Calculated properties

beta-Ga₂O₃, Mg-Si pair (MgGa–SiGa), charge +1, spin 1/2, on the Ga site with 4 O at a mean 1.84 Å and the Ga site with 6 O at a mean 2.00 Å, about C1 symmetry, nucleus: Ga with 4 O at 1.82 to 1.86 Å, 3.27 Å from the atom with the most spin / HSE06 (remark: the isotropic part lacks core polarization) / A_iso(⁶⁹Ga): -4.48 MHz / ⁶⁹Ga anisotropic hyperfine parameter b (A∥ = a + 2b): 0.39 MHz
zinc-blende GaAs (F-43m), N on As's site next to O on As's site, charge 0, spin 1/2, about Cs symmetry, nucleus: Ga with 4 As at 2.45 to 2.46 Å, 4.06 Å from the atom with the most spin, mean of 2 alike / DD-PBE0 on HSE06 geometries (remark: this charge is never the stable one; the isotropic part lacks core polarization) / A_iso(⁶⁹Ga): 82.9 MHz / ⁶⁹Ga anisotropic hyperfine parameter b (A∥ = a + 2b): 5.03 MHz
GaN, Nb atom occupying a Ga lattice site (NbGa), charge +1, spin 1/2, about C1 symmetry, nucleus: Ga with 4 N at 1.92 to 1.97 Å, 3.24 Å from the atom with the most spin / r²SCAN on HSE06 geometries (remark: the isotropic part lacks core polarization; in a test radical the isotropic part was over 25% off the all-electron value) / A_iso(⁶⁹Ga): 105 MHz / ⁶⁹Ga anisotropic hyperfine parameter b (A∥ = a + 2b): 4.05 MHz
alpha-quartz SiO₂ (P3₂21), Ga-Li pair (Ga_Si–Liᵢ), charge +1, spin 1/2, about C1 symmetry, nucleus: Ga with 4 O at 1.74 to 1.93 Å and 1 Li at 2.63 Å, part of the defect, 1.93 Å from the atom with the most spin / HSE06 (remark: HSE06, which gave the structure, may spread the hole too far; the isotropic part lacks core polarization) / A_iso(⁶⁹Ga): -60.3 MHz / ⁶⁹Ga anisotropic hyperfine parameter b (A∥ = a + 2b): -1.25 MHz
HfZrO₄ (Pc), Ga-N pair (GaHf–NO), polar orthorhombic phase, Hf and Zr in alternate (001) planes, charge +3, spin 1/2, on the O site with 1 Hf and 2 Zr at a mean 2.11 Å, about C1 symmetry, nucleus: Ga with 4 O at 1.84 to 1.97 Å and 1 N at 1.93 Å, part of the defect, 1.93 Å from the atom with the most spin / r²SCAN on HSE06 geometries (remark: the isotropic part lacks core polarization; in a test radical the isotropic part was over 25% off the all-electron value) / A_iso(⁶⁹Ga): 153 MHz / ⁶⁹Ga anisotropic hyperfine parameter b (A∥ = a + 2b): 14.2 MHz
rutile SnO₂, Ga-Sb pair (GaSn–SbSn), charge +1, spin 1/2, about Cs symmetry, nucleus: Ga with 6 O at 1.96 to 2.16 Å, part of the defect, 2.16 Å from the atom with the most spin / DD-PBE0 on HSE06 geometries (remark: the isotropic part lacks core polarization) / A_iso(⁶⁹Ga): -31.8 MHz / ⁶⁹Ga anisotropic hyperfine parameter b (A∥ = a + 2b): 0.66 MHz
GaP, Si-vacancy pair (SiGa–VP), charge -1, spin 1/2, about C1 symmetry, nucleus: Ga with 4 P at 2.35 to 2.37 Å, 4.0 Å from the atom with the most spin / DD-PBE0 on HSE06 geometries (remark: a lower, rearranged state exists; the isotropic part lacks core polarization) / A_iso(⁶⁹Ga): 103 MHz / ⁶⁹Ga anisotropic hyperfine parameter b (A∥ = a + 2b): 6.07 MHz
alpha-Al₂O₃, Ga-Ge pair (GaAl–GeAl), charge 0, spin 1/2, about C3 symmetry, nucleus: Ga with 6 O at 1.90 to 2.05 Å, part of the defect, 2.79 Å from the atom with the most spin / PBEsol on HSE06 geometries (remark: this charge is never the stable one; the isotropic part lacks core polarization) / A_iso(⁶⁹Ga): -11.5 MHz / ⁶⁹Ga anisotropic hyperfine parameter b (A∥ = a + 2b): 0.55 MHz
MgO, Ga-Li pair (GaMg–LiMg), charge -1, spin 1/2, about C2v symmetry, nucleus: Ga with 4 O at 2.03 to 2.19 Å, part of the defect and with the most spin / r²SCAN on HSE06 geometries (remark: this charge is never the stable one; the isotropic part lacks core polarization; in a test radical the isotropic part was over 25% off the all-electron value) / A_iso(⁶⁹Ga): 7632 MHz / ⁶⁹Ga anisotropic hyperfine parameter b (A∥ = a + 2b): 13.9 MHz